Calculated properties

- solid Mg2(dmamp)2(acac)2, molecular crystal, space group P-1, 1 formula unit per primitive cell: rev-vdW-DF2 (remark: this method missed its lab check on differences between like compounds; melting and decomposition are ignored; this method overstates metal-organics' vapor pressures, on average over tenfold; this functional's sublimation energies depend on the pseudopotentials) log10 of the vapor pressure in Pa (25 °C) -5.6, log10 of the vapor pressure in Pa (100 °C) -0.5, log10 of the vapor pressure in Pa (150 °C) 1.9, log10 of the vapor pressure in Pa (200 °C) 3.8, sublimation temperature at a vapor pressure of 1 Torr 429 K
- amorphous Al2O3 with 7.2 OH per nm², reaction O-H* + MoCl5 → O-MoCl4* + HCl at a full inhibitor layer of HCOOH (bound by HCOOH + OH* → CHO2* + H2O; 4.5 per nm²), less one molecule per cell,, 1.11 nm² cell: r²SCAN+rVV10 (remark: one patch of a glass that a learned potential made; the slab has a lower form) reacting H-Cl distance at the transition state 1.49 Å, reacting Mo-O distance at the transition state 1.95 Å, reacting O-H distance at the transition state 1.31 Å, reacting Mo-Cl distance at the transition state 2.62 Å
- zirconium monosilicide [Cmcm], Zr(i), with one Si atom displaced off-site: LAK + defect scattering theory (remark: not checked against measurements; may not be converged with the cell's size; less reliable, as a host atom has left its site) residual resistivity in the dilute limit (averaged over directions) 73.4 μΩ cm per at.%
- AlN in the wurtzite structure, (0001) film, equibiaxial strain -2% (tensile positive): DFT-r2SCAN (remark: not checked against measurements) lattice constant a 3.045 Å, lattice constant c 5.032 Å
- reaction Rh(cod)(Cp)* + O* → Rh(cod)* + cyclo[CH(O)CHCHCHCH]* on Rh(111), cod: 1,5-cyclooctadiene: rev-vdW-DF2 (remark: this method missed its lab check; only an estimate, as no saddle converged) activation barrier from the separately adsorbed reactants 1.01 eV
- loss of a C atom from CNH2* to the Si-terminated NbSi2(10-12) surface, leaving NH2* + C*: optB88-vdW//rev-vdW-DF2 (remark: not checked against measurements; the surface itself rearranges) reaction energy (each species adsorbed separately) -0.73 eV
- In3 cluster on H-terminated Si(111) (one H per top Si atom): r²SCAN+rVV10 (remark: this method missed its lab check; reactions weren't searched for, so a lower one may exist) energy of a form that breaks surface bonds, relative to the lowest intact form -0.85 eV
- SrAg2Ge2 [I4/mmm], single-crystalline, (100) top surface, in-plane current with I ⟂ [010], specularity parameter p = 0 at all surfaces: r²SCAN + a Boltzmann size-effect model (remark: not checked against measurements; its bulk resistivity comes from a calculation that missed its lab check) square-wire resistivity at 295 K (5 nm wide) 32.0 μΩ cm, square-wire resistivity at 295 K (10 nm wide) 20.5 μΩ cm, square-wire resistivity at 295 K (20 nm wide) 14.7 μΩ cm